SevenNet-0 (machine-learned potential) run on I2OSr2 in Cmmm finished: lowest optical-branch frequency at the BZ center (negative for an imaginary mode) = 21.40 1/cm
PBEsol run on Na2NbO6Ta in C2 (remark: doubtful) finished: CBM effective mass = 2.45 m₀
LDA run on HfZrSn2Se8, sheet, on the lattice of HfZrSn2S8 finished: IP = 5.7 eV
GFN1-xTB (tight binding) run on As2Ga3P in Imm2 finished: G_VRH = 31.86 GPa, Young's modulus (Voigt–Reuss–Hill average) = 81.31 GPa, Poisson's ratio (Voigt–Reuss–Hill average) = 0.276, estimated Vickers hardness (empirical correlation) = 4.811 GPa, speed of sound (longitudinal, polycrystalline) = 4.731 km/s, S-wave velocity of the polycrystalline material = 2.631 km/s
LDA run on tin dioxide in P42/nmc (remark: doubtful) finished: average high-frequency dielectric constant = 5.324, direction-averaged n(0) = 2.307; vs expt.: SnO2 (P42/mnm): electronic permittivity = 4.1 (approximate value), refractive index = 1.997 (at 589 nm)
PBE run on Al2Ga3InN6 in Cm, +1% biaxial strain parallel to (001) finished: atomic volume = 12 Å3/atom
PBE run on Ag3F6Li2 in C2/m finished: atomic volume = 13 Å3/atom
PBEsol run on HfTi2Si3 in Cmmm, at 4 GPa (remark: doubtful) finished: density of states within about 0.2 eV of the Fermi energy = 0.496 states/eV per atom